First-principles data

## monoclinic yttrium oxide (C2/m)
r²SCAN results
volumetric mass density: 5.45 g/cm3
E_compound − E_competing phases: 34 meV per atom
atomization energy per atom: 7.19 eV per atom
expt.: density = 5.41 g/cm³ (monoclinic, theoretical (X-ray) density); Y2O3 (Ia-3): cohesive energy = 7.257 eV per atom (heats of formation)

## SnCdAg2S4 (Pm)
HSE06 with spin-orbit coupling results
theoretical energy gap: 0.42 eV

## Zr2PS2 (R-3m)
r²SCAN results
shear modulus: 24 GPa
E-modulus: 58 GPa

## SrCaO2 (Pnma), (010) surface
r²SCAN results
γ_surf: 1.09 J m⁻²

## Al2NbTi3 (P-3m1)
r²SCAN results
cell volume per atom: 16.6 Å^3/atom

## AlZr4N3 (P63/mmc), (10-10) surface
r²SCAN results
adsorption energy E_ads of F at the r2SCAN level: -2.564 eV

## FeSb2Se4 (R-3m)
r2SCAN+rVV10 results
volumetric mass density: 5.95 g/cm3
E_compound − E_competing phases: 73 meV per atom
atomization energy per atom: 3.29 eV per atom

## Cs2Sn2Se5 (C2/c)
r2SCAN+rVV10 results
cell volume per atom: 33.2 Å^3/atom

## barium iron niobate (Fm-3m), neutral vacant O site (Va_{O}), O-rich conditions
r²SCAN results
ΔEf: 4.25 eV

## ScTeSe4 (C2/m)
r2SCAN+rVV10 results
cell volume per atom: 25.9 Å^3/atom

## ordered Mg0.75Zn0.25S (P-43m), neutral vacant S site (Va_{S})
r²SCAN results
net moment change per monovacancy (ΔM_vac): 0.00 μ_B

## TiHf2C3 (P-3m1), F in an interstitial position (F_{i})
r²SCAN results
F-induced change in net cell magnetic moment (one atom added): 0.00 μ_B

## HfAg3Te4 (P-43m)
r²SCAN results
net spin moment: 0.00 μ_B/atom

## IrTi3N(001) surface (Cmcm)
GGA-PBEsol results
γ_surf: 2.44 J m⁻²

## Bi2Ba2O5 (P2_1/c), neutral vacant Bi site (Va_{Bi})
r²SCAN results
net moment change per monovacancy (ΔM_vac): 1 μ_B

## Sn16PbCd7Be8P32 (P-4)
HSE06 results
volumetric mass density: 4.53 g/cm3
E_compound − E_competing phases: 63 meV per atom

## Co8ScPr3As8 (P4/mmm)
r²SCAN results
remark: 4f moments left out; the magnetic order is undecided
largest atomic magnetic moment: 0.98 μ_B
magnetization: 0.00 T
magnitude of the spin polarization at the Fermi level: 0.00 %
energy of the lowest non-ferromagnetic order relative to the ferromagnetic state: -1 meV per magnetic atom

## Si15AsF64 (P-43m)
rev-vdW-DF2 results
remark: the magnetic order is undecided
net spin moment: 0.01 μ_B/atom

## trigonal magnesium arsenide, element: H
HSE06 results
average binding energy per H atom in the voids: -0.23 eV
volume increase of the H-filled structure relative to the unfilled host: 119 %
theoretical band gap after filling with hydrogen: 0.87 eV

## Ni2TiO4 (P4122)
r²SCAN results
net spin moment: 0.00 μ_B/atom

## Ti4AlSi7 (I-4m2)
r²SCAN results
compression modulus: 136 GPa

## perovskite VMnO3(100) surface (Pnma)
r2SCAN+U results
remark: with the H2O and NH3 split
relative energy of adsorption ΔEad(H2O) − ΔEad(NH3) at a surface metal or metalloid ion: -0.36 eV

## rubidium trisulfide(110) surface (Cmc2_1)
the study of adsorption in HSE06+D4 (starting from r2SCAN+rVV10's structures) results
HSE06+D4 adsorption energy of hydrogen: 0.26 eV

## Sb2TeSe2 (R-3m)
the study of doping limits (r2SCAN+rVV10, against HSE06's band edges) results
n-type dopability limit below the conduction-band minimum (CBM): 0.37 eV
p-type dopability limit above the valence band edge: -0.16 eV